crystal, symmetry, case, theory, remark, result
KCeSe4, P4/nbm, -, PBEsol+SOC, -, density of states within about 0.4 eV of the Fermi level 1.295 states/eV per atom
YTi2Co2, I4/mmm, "(100) slab, 8.2 Å thick film", r²SCAN+rVV10, -, work function 3.85 eV
CdZn2Se3, Cc, "I substituting for Se (site 3 of 3), 1 in 18", HSE, -, theoretical widest gap near the Fermi level 1.827 eV; theoretical gap between filled and empty levels 0.000 eV
Ba2AuO4, I4/mmm, "(001) slab, 6.4 Å thick film", HSE, -, theoretical band gap 0.00 eV
MgZnSSe, Pm, -, r²SCAN, -, highest zone-centre vibration of the computed cell 358.3 cm⁻¹
Co3PtPd2, -, "(100) film, about 11 Å thick (on the ordered crystal's own axes), with Ni for the outermost Pd", HSE, -, magnetic moment 1.36 μB per atom
WMo3S2Te6, Cm, "neutral Te vacancy (site 1 of 6), 24-atom cell, μi = μi(pure element)", LDA, doubtful: it includes the strain energy of another functional's geometry, formation energy 2.66 eV
Nb11Mo, Cmmm, "(010) slab, 13.8 Å thick film", r²SCAN, -, mean distance to the nearest neighbour 2.779 Å; distance between the film's outermost nuclei 11.52 Å; shortest distance between two atoms 2.720 Å